Calculated properties

| Formula | Space group | Case | Functional | Result |
|---|---|---|---|---|
| TiAsH | P-6m2 | (10-10) slab | r2SCAN+rVV10 | surface energy σ 1.96 J m⁻² |
| tetragonal BaWO4 | - | (001) slab | r2SCAN meta-GGA | H2O adsorption energy -0.69 eV |